Q: What does RPBE + harmonic transition-state theory on rescaled r2SCAN geometries and vibrations give for H(i) migration in hexagonal Ti2AlC (P63/mmc) (tunneling neglected, fastest direction, which lies in the (001) plane, at 1 bar H2, assuming a dilute solution and no compound formation) (remark: not checked against measurements)?
A: The common logarithm of the permeability coefficient in atoms per metre per second at 100 °C is 15.3, the common logarithm of the permeability coefficient in atoms per metre per second at 400 °C is 16.9 and the common logarithm of the permeability coefficient in atoms per metre per second at 800 °C is 17.7.

Q: What does DD-r2SCAN give for interstitial sodium complexed with platinum at a substitutional site (Na(i)–Pt(Si)) in elemental silicon (Si) (M_tot = 1 μ_B at q = 0, M_tot = 0 μ_B at q = -1) (remark: the spin is unsure; from an extrapolated curve; such barriers missed their lab check, and real ones can be far lower)?
A: The height of the crossing point above the initial-state minimum in the configuration coordinate diagram, hole capture at q = -1 is 1.06 eV.

Q: What does ωB97M-V//ωB97X-D3(BJ) give for the gas-phase dissociative electron attachment e⁻ + SnH3(SMe) → SnH2(SMe) + H⁻ (remark: not checked against measurements)?
A: The thermodynamic energy threshold E_thr at 0 K is 2.32 eV.

Task: estimate the r2SCAN with a full core hole result for a random O atom in a-InGaZnO4 obtained at a quenching rate of 270 K ps⁻¹ (non-defective) (remark: such values missed their lab check; a learned potential made the glass).
Answer: highest O K-edge XAS centroid among 32 sites (528–548 eV window, 1 eV broadening, aligned to the experimental peak of ZnO) 538.82 eV, 1σ(E_centroid) for O K-edge XAS over 32 sites 0.22 eV, average centre of mass of the K-edge X-ray absorption spectra of the 5 oxygen atoms bound to 2 In and 1 Ga, taken between 528 and 548 eV with 1 eV broadening on an energy axis calibrated to the measured ZnO peak 538.39 eV, average centre of mass of the K-edge X-ray absorption spectra of the 3 oxygen atoms bound to 1 In and 2 Ga, taken between 528 and 548 eV with 1 eV broadening on an energy axis calibrated to the measured ZnO peak 538.46 eV, normalized first moment of the O K-edge absorption spectrum over 528–548 eV (1 eV broadening, calibrated to the measured ZnO peak, 5-site average for O bound to 1 In, 1 Ga and 1 Zn) 538.53 eV and normalized first moment of the O K-edge absorption spectrum over 528–548 eV (1 eV broadening, calibrated to the measured ZnO peak, 3-site average for O bound to 1 In, 1 Ga and 2 Zn) 538.65 eV